formula; symmetry; method; remark; energy of mixing from NbAu6Ni and NbAu6Zn in the P4/mmm structure [meV/atom]
Nb2Au12ZnNi; I4/mmm; DFT (PBEsol); doubtful: the cell and its end members may not have kept one structure; -2.142